First-principles data

MgLaY (I4mm) was studied in PET-OMat-S (machine-learned potential), where its transverse speed of sound in a polycrystal equals 2.055 km/s and its elastic Debye temperature equals 215.9 K. ordered Mg0.25Cd0.75Se0.25Te0.75 (No. 38) was studied in DFT-PBEsol, where its hole mass (harmonic mean over directions) equals 0.217 m_e, its shear modulus (Hill average) equals 13.71 GPa, its Young's modulus (Hill average) equals 37.12 GPa, its Poisson's ratio (Hill average) equals 0.354, its longitudinal speed of sound in a polycrystal equals 3.389 km/s and its transverse speed of sound in a polycrystal equals 1.613 km/s. GaIn2PdIr2 (No. 107) was studied in SCAN (remark: doubtful: it includes the strain energy of another functional's geometry), where its formation energy equals -0.27 eV/atom. Within rVV10, SnPd2La2As (No. 187) (under 2 GPa) is found to have a density of states within about 0.2 eV of the Fermi level of 0.534 states/eV per atom. GaAlIn2N3P (No. 8) was studied in DFT (r2SCAN), where its formation energy equals -0.36 eV/atom. Sc6S2Se2Te5 (No. 12) was studied in HSE06+D3(BJ), where its calculated band gap equals 1.16 eV. Within DFT-PBEsol, AlCu4Zr (No. 216) is found to have a density of states within about 0.2 eV of the Fermi level of 0.607 states/eV per atom, a shear modulus (Hill average) of 48.83 GPa, a Young's modulus (Hill average) of 132.2 GPa, an elastic constant C11 of 186.4 GPa, an elastic constant C12 of 133.4 GPa and an elastic constant C44 of 73.40 GPa. Within hybrid DFT (HSE06), FrRbAg2Te2 (P-3m1) (at 3 GPa) (remark: without LO-TO splitting) is found to have a highest zone-center phonon frequency of 151 cm-1. TaNi5 (F-43m) was studied in PET-MAD-S 1.6 (machine-learned potential), where its lowest optical phonon at the zone centre (negative if imaginary) equals 101.1 cm⁻¹. ordered Mg0.5Zn0.5O (No. 156) was studied in vdW-DF-cx, where its volume equals 12.1 Å³/atom. Within PBEsol+DMFT, Al3CuNi2 (No. 10) is found to have a largest lasting moment of a d shell in the paramagnet of 0.013 μB, a largest instantaneous moment of a d shell of 0.922 μB and a mass enhancement of the quasiparticles of 1.101. Within r2SCAN+D3(BJ)-ATM, bcc barium ((001) biaxial strain, ε = -3%) is found to have a density of states within about 0.2 eV of the Fermi level of 1.233 states/eV per atom, a mean Fermi velocity of 4.049 10⁵ m/s, a Drude plasma energy (mean over directions) of 3.075 eV, a Drude plasma energy (in the basal plane) of 3.026 eV, a Drude plasma energy (along c) of 3.170 eV and a resistivity times mean free path, ρλ (mean over directions) of 23.29 10⁻¹⁶ Ω m².